Calculated properties

Within r²SCAN+rVV10, the band of the Si-O stretch of OH bonded to Si (mixed with the bend of OH bonded to Si; antisymmetric Si-O stretch of OH bonded to Si; 5 modes per cell) at the reacting site before the step Si-O-H* + HfCl4 → Si-O-HfCl3* + HCl (earlier: SiCl4 binds at O-H and loses Cl as HCl, then H2O replaces the grafted group's Cl with OH, releasing HCl (three times)) on α-cristobalite SiO<sub>2</sub>(101) surface with 4.9 single silanol groups per nm² (supercell cross-section 1.6 nm²) (remark: not checked against measurements) is found to have an infrared intensity (per cell, field normal to the surface) of 300 km/mol.